Simulation summary

Q: What does r2SCAN+rVV10 give for (2,4-dimethylpentadienyl)(ethylcyclopentadienyl)ruthenium adsorbed on bare TiN(100) (coverage 0.86 per nm², intact)?
A: The shortest bond length between an C atom of the adsorbate and an Ti atom of the surface is 3.00 angstrom and the largest change in ruthenium-carbon bond length on adsorption is 0.017 angstrom.

Task: estimate the ωB97X-D3(BJ) result for the transition state of the gas-phase oxidative addition Co(CO)2(NO) + H2O → CoH(OH)(CO)2(NO) (singlet path) (remark: spin-contaminated).
Answer: length of the breaking O–H bond 1.68 angstrom, O-H Mayer bond order (breaking bond) 0.20, length of the forming Co–O bond 1.96 angstrom, Mayer bond order of the forming Co-O bond 0.72, length of the forming Co–H bond 1.45 angstrom and Mayer bond order of the forming Co-H bond 0.67

Task: estimate the transition-state theory on r2SCAN+rVV10 result for the reaction H* + H* → H2(g) (recombinative desorption) at neighbouring atoms of two dimers in one row (Si-H and Ge-H) on H-terminated Si₀.₇₅Ge₀.₂₅(001)-(2×1), pseudomorphically strained to Si (−1.0%) (surface cell area 2.36 nm²) (remark: this method missed its lab check on barriers; one random arrangement of the alloy).
Answer: log10 k (k in s⁻¹) at 400 °C -0.7, log10 k (k in s⁻¹) at 600 °C 2.8, log10 k (k in s⁻¹) at 800 °C 5.0 and log10 k (k in s⁻¹) at 1000 °C 6.5

Task: estimate the scalar-relativistic r2SCAN result for an isolated Mn⁰–Xe⁰ atom pair (lowest electronic state found, interaction energy divided by the bare nuclear Coulomb repulsion) (remark: not checked against measurements).
Answer: screening function at r = 0.3 Å 0.130, screening function at r = 0.35 Å 0.103, screening function at r = 0.4 Å 0.0824, screening function at r = 0.45 Å 0.0668, screening function at r = 0.5 Å 0.0535 and screening function at r = 0.6 Å 0.0346

Task: estimate the LAK on r2SCAN geometries result for an In atom (neighbours O at 2.03, 2.08, 2.11, 2.12 and 2.31 Å; nearest metal In at 3.19 Å; 2.42 Å from the defect) at an O vacancy (charge +2; the missing O was bonded to 4 In; nearest metals In at 2.4 Å, In at 2.5 Å, In at 2.6 Å, In at 3.1 Å and In at 3.2 Å) in amorphous oxide of In and Ga in the atomic ratio 3:1 (remark: such values missed their lab check, which had only other elements; a learned potential made the glass; includes a lasting rearrangement of the glass).
Answer: ¹¹⁵In NQCC (C_Q) 226 MHz and electric-field-gradient (EFG) asymmetry η 0.10

Task: estimate the r2SCAN+rVV10 result for a restructured bare (001) surface of monoclinic HfO₂ following uptake of 0.9 HF per nm² (surface unit cell of 1.05 nm²).
Answer: pre-modification mean Bader charge of surface O that becomes bonded to 1 added H -1.29 e, average Bader charge on surface O atoms with 1 added H, after surface modification -1.33 e, average initial length of the O–Hf back bonds left unbroken by the modification, for surface O atoms that bond to 1 added H 1.980 angstrom and dbb(O–Hf), mean over intact back bonds, after modification, surface O bonded to 1 added H 2.126 angstrom

Task: estimate the PBEsol on r2SCAN+rVV10 geometries result for an anatase TiO₂ supercell of 16 formula units with 1 Sc and 1 V substituting for Ti (lowest in energy of the arrangements tried, cell shape and volume relaxed, space group P1, parent anatase cell axes with a ≤ b) (remark: not checked against measurements).
Answer: mean Born effective charge Z*aa of Sc 4.71 e, mean Born charge of scandium in the b direction 4.19 e, mean scandium Born dynamical charge along c 4.19 e, mean Born effective charge Z*aa of O -3.18 e, mean Born charge of oxygen in the b direction -3.09 e and mean oxygen Born dynamical charge along c -2.81 e

Task: estimate the LAK on r2SCAN geometries result for a Zn atom (bonded to 4 O at 1.96 to 2.08 Å) in amorphous multicomponent oxide with In, Ga and Zn cations in a mole ratio of 3:1:2 (quenched structure 1, no defects) (remark: such values missed their lab check; a learned potential made the glass).
Answer: ⁶⁷Zn quadrupole coupling C_Q (eQV_zz/h) 19.6 MHz

Task: estimate the PBE0-D3(BJ) result for the gas-phase reaction TiCl3I → TiCl2I + Cl.
Answer: initial-state Ti-Cl bond length for the ligand that is lost 2.163 angstrom, total Wiberg-Mayer bond order to the leaving ligand 1.08, reciprocal of the compliance constant of the bond that breaks 266 N/m, total Bader charge of the departing ligand in the reactant complex -0.52 e and electronic dissociation energy to unrelaxed fragments 404 kJ mol⁻¹

Q: What does DFT-r2SCAN give for Cᵢ in palladium [Fm3̄m, cubic] (C at its preferred site, with 6 Pd in its coordination shell) (remark: run without spin, though r2SCAN would give the crystal moments)?
A: The partial charge on carbon from Bader analysis is -0.33 e and the C Bader volume is 6.4 Å³.

Task: estimate the r2SCAN-D4//ωB97X-D3(BJ) result for the gas-phase dissociative electron attachment e⁻ + SiFBr3 → SiFBr2 + Br⁻ (remark: not checked against measurements).
Answer: thermochemical threshold at 0 K 0.51 eV

Task: estimate the harmonic transition-state theory on r2SCAN+rVV10//rev-vdW-DF2 result for surface decomposition of AlBrI₂* to AlBrI* + I* on the Al termination of Al₃Ti(110) (remark: the same calculation in rev-vdW-DF2 missed its lab check on barriers).
Answer: log10 kf(200 °C) in s⁻¹ 12.1, log10 kf(300 °C) in s⁻¹ 12.2, log10 kf(400 °C) in s⁻¹ 12.2, log10 of the backward rate constant in site⁻¹ s⁻¹ at 300 °C and unit coverages 11.7 and reactive sticking coefficient at 300 °C (log10) 0.0

Task: estimate the r2SCAN-D4//ωB97X-D3(BJ) result for the gas-phase dissociative electron attachment e⁻ + CF2ICF2I → CF2ICF2⁻ (as loosely held pieces) + I (parent molecule: tetrafluoro-1,2-diiodoethane) (remark: not checked against measurements).
Answer: thermochemical threshold at 0 K -0.83 eV

Q: What does RPBE//rev-vdW-DF2 give for adsorbed AlH(CH₃)₂Cl on Al/Co-terminated CoAl(110) (remark: the same calculation in rev-vdW-DF2 missed its lab check; some starts fell apart, so it may be short-lived)?
A: The formation energy (reference phases: Al(s), CH₄(g), HCl(g), H₂(g)) is -0.53 eV.

Q: What does r2SCAN-D4/SMD//B3LYP-D4 give for the aqueous cleavage of the Sn-O bond of Sn(OH)3-OSn(OH)2CH3 (a cluster model of a tin-oxo resist) by OH⁻ (3 extra explicit H2O, [etchant] = 1 M, hydrolysis pathway) (remark: this method missed its lab check; the change with temperature is unreliable; the metal has fewer neighbors than in many solids, so may react far more easily than its film; the metal may hold too few waters; ωB97M-V's barriers on metals are below measured ones; forms with a further bridge, which can be much lower, were left out)?
A: The common logarithm of the transition-state theory (TST) rate per bond per second in 1 molar etchant at 80 °C is 8.7.

Task: estimate the transition-state theory on ωB97M-V//PBE0-D3(BJ) result for the gas-phase reaction SiH2(NHtBu)2 → SiH(NHtBu) + tBuNH2 (remark: not checked against measurements).
Answer: lg(k∞/s⁻¹) at T = 200 °C -19.2, lg(k∞/s⁻¹) at T = 300 °C -13.5 and lg(k∞/s⁻¹) at T = 400 °C -9.5